With LDA, we obtain for Ba$_2$LuBiO$_6$ [Fm$\bar{3}$m, No. 225] a formation energy of -2.78 eV per atom.
Calculations on AlInF$_4$ [C2/c, No. 15] with GGA-PBEsol yield a mean electronic relative permittivity of 3.404 and a long-wavelength refractive index (mean over directions) of 1.845.
With PET-MAD-S 1.6 (machine-learned potential), we obtain for NaAgYInI$_6$ [R3, No. 146] (-2% (0001) biaxial strain) (remark: without LO-TO splitting) a highest zone-center phonon of 166 cm⁻¹.
Calculations on K$_2$GaScO$_4$ [P2/m, No. 10] with r²SCAN yield a lattice constant a of 5.420 Å, a lattice constant b of 3.131 Å, a lattice constant c of 6.343 Å, a density of 4.139 g/cm³, a mean distance to the nearest neighbour of 2.226 Å and a β of the conventional cell of 106.8 °.
With revTPSS, we obtain for Co$_3$Ni [Pm$\bar{3}$m, No. 221] (under 3 GPa) a volume of 10.3 Å³ per atom.
With r²SCAN, we obtain for ZrPt5 [Cmmm] a density of states within about 0.2 eV of the Fermi level of 0.694 states/eV per atom.
With GGA-PBEsol, we obtain for ScAgS$_2$ [C2, No. 5] a bulk modulus of 72 GPa.
With GFN1-xTB (tight binding), we obtain for Nb$_{11}$Os [Immm, No. 71] (under 12 GPa) a volume of 16.9 Å³ per atom.